When Ga3AlNAs3 (P3m1) is calculated with SevenNet-l3i5 (machine-learned potential), the lowest Γ-point phonon frequency excluding acoustic modes (imaginary reported as negative) is 39.89 cm^-1.
We ran MACE-MPA-0 (machine-learned potential) on SrMg2Sn2 (I4/mmm) (-1.2% uniaxial strain along [110]) and found that its lowest Γ-point phonon frequency excluding acoustic modes (imaginary reported as negative) is 49.29 cm^-1.
We ran DFT (LDA) on Cs2HgGeSe4 (I-4) and found that its lowest Γ-point phonon frequency excluding acoustic modes (imaginary reported as negative) is 22.72 cm^-1.
We ran DFT (r2SCAN) on BaIr2As2 (I4/mmm) and found that its lowest Γ-point phonon frequency excluding acoustic modes (imaginary reported as negative) is 76.15 cm^-1.
When MgY2Te4 (R-3m) (on the lattice of MgBi2Te4) is calculated with HSE06+D3, the lowest Γ-point phonon frequency excluding acoustic modes (imaginary reported as negative) is 31.50 cm^-1.
We ran hybrid DFT (HSE06) on Lu4SnC2Sb (P-6m2) and found that its lowest Γ-point phonon frequency excluding acoustic modes (imaginary reported as negative) is 42.19 cm^-1.
When K2HfTeO6 (Fm-3m) is calculated with SevenNet-l3i5 (machine-learned potential), the lowest Γ-point phonon frequency excluding acoustic modes (imaginary reported as negative) is 129.1 cm^-1.
When Ba2AuAs (Fm-3m) is calculated with vdW-DF, the lowest Γ-point phonon frequency excluding acoustic modes (imaginary reported as negative) is 64.24 cm^-1.
When W3Si4 (I4/mmm) (+2.25% shear strain between [110] and [001]) is calculated with DFT (r2SCAN), the lowest Γ-point phonon frequency excluding acoustic modes (imaginary reported as negative) is 130.5 cm^-1.
We ran hybrid DFT (HSE06) on alpha-quartz germanium dioxide (P3121) (+3% biaxial strain in the (0001) plane) and found that its lowest Γ-point phonon frequency excluding acoustic modes (imaginary reported as negative) is 107.5 cm^-1.
As measured, unstrained Sc2Si2O7 (thortveitite, C2/m) has a refractive index of 1.793 (single crystal, at 589 nm, middle principal value). We ran DFT (r2SCAN) on Sc2Si2O7 (P21/c) (on the lattice of Y2Si2O7) and found that its lowest Γ-point phonon frequency excluding acoustic modes (imaginary reported as negative) is 74.35 cm^-1, its ε∞ (isotropic average) is 3.314 and its isotropically averaged refractive index n(λ → ∞) is 1.821.
When Zn3Y (Pm-3m) is calculated with DFT-PBEsol, the lowest Γ-point phonon frequency excluding acoustic modes (imaginary reported as negative) is 57.58 cm^-1.
When ZrSn2S3Se3 (P3m1) (-1% biaxial strain in the (0001) plane) is calculated with r2SCAN+D3(BJ), the lowest Γ-point phonon frequency excluding acoustic modes (imaginary reported as negative) is 19.28 cm^-1.
When Hf6PtAl2 (P-62m) (at 2 GPa) is calculated with PET-MAD-S 1.6 (machine-learned potential), the lowest Γ-point phonon frequency excluding acoustic modes (imaginary reported as negative) is 81.25 cm^-1.
When Ga3AlP2Sb2 (P3m1) (on the lattice of Ga3AlAs2Sb2) is calculated with DFT (r2SCAN), the lowest Γ-point phonon frequency excluding acoustic modes (imaginary reported as negative) is 42.73 cm^-1.
We ran SevenNet-0 (machine-learned potential) on NiPtSn2 (P-3m1) and found that its lowest Γ-point phonon frequency excluding acoustic modes (imaginary reported as negative) is 85.11 cm^-1.